[HISS+SOC] MgRb2HF3 (Immm, #71), (100) surface plane, 6.1-Å-thick slab: conduction band minimum below the vacuum level = 0.71 eV
[TM] AlCuRu (F-43m, #216), molybdenum-on-ruthenium substitution, x_Mo = 6.25% (remark: doubtful): total spin magnetic moment of the cell = 1.999 μ_B
[DFT-r2SCAN] ZnRhHfSc (P4mm, #99), aluminum-on-zinc substitution, 1 out of 8: DOS within ~0.4 eV of E_F = 0.592 states/eV per atom
[DFT-HSE06] Cs5Br3I2 (C2/m, #12), neutral interstitial iodine, 30-atom simulation cell: calculated widest band gap in the vicinity of the Fermi level = 2.763 eV, calculated energy separation between the highest filled and lowest empty states = 1.581 eV, total spin magnetic moment of the cell = 1 μ_B, maximum local spin moment = 0.451 μ_B
[DFT-HSE06] NiPtSb4 (P2/m, #10), (110) surface plane, 6.3-Å-thick slab: calculated smallest valence-to-conduction band gap at the same k-point = 0.636 eV
[DFT-PBEsol] GaZnZr4 (I422, #97), aluminum-on-gallium substitution, 1 out of 4: substitutional energy = 0.50 eV
[r2SCAN+rVV10] L12 GaFe3, cadmium-on-gallium substitution, 1 out of 8: DOS within ~0.4 eV of E_F = 0.494 states/eV per atom, degree of spin polarisation around E_F = -50.24 %, total spin magnetic moment of the cell = 58.72 μ_B, maximum local spin moment = 2.640 μ_B
[DD-RSH-CAM] Pd2TeSeO6 (Cm, #8): calculated energy gap = 3.66 eV
[DFT (LDA)] ZrCo2Si2 (I4/mmm, #139), hafnium-on-cobalt substitution, 1 out of 10 (remark: doubtful: it includes the strain energy of another functional's geometry): substitutional energy = 2.26 eV
[DFT-r2SCAN] Mg2Cd3HgTe6 (P3m1), In substituting for Hg, 1 in 4: cell parameter a = 4.640 angstrom, lattice parameter c = 22.58 angstrom, mean dopant–neighbour distance over the 4 closest atoms = 2.909 angstrom, ΔV_atom/V_atom = 0.824 %
[DFT-PBEsol] CoCaC (P4/nmm, #129): average volume per atom = 15.0 Å³/atom
[DFT-HSE06] SnInCu2 (Pmmn, #59), (100) surface plane, 4.1-Å-thick slab (remark: doubtful): DOS within ~0.2 eV of E_F = 0.523 states/eV per atom
[MACE-MPA-0 (machine-learned potential)] Hf5Sc3N8 (R-3m, #166), neutral missing nitrogen atom (next to 4 Hf and 2 Sc), 32-atom cell, μ_i = μ_i(pure element): formation energy = 3.95 eV
[DFT-PBEsol] NbTaLu2O8 (P2, #3), titanium-on-lutetium substitution (site 2 of 2), 1 out of 4: calculated widest band gap in the vicinity of the Fermi level = 3.274 eV, calculated energy separation between the highest filled and lowest empty states = 0.000 eV
[DFT-PBEsol] Mg3Zn2SSe4 (C2): density = 3.838 g cm⁻³, ⟨d_NN⟩ = 2.430 angstrom, cell parameter a = 12.79 angstrom, lattice parameter b = 5.761 angstrom, lattice parameter c = 9.093 angstrom, lattice parameter β (conventional cell) = 134.6 degrees
[DFT-HSE06] HfPt3La2Ge4 (P-4m2, #115): ΔE_f = -1.08 eV atom⁻¹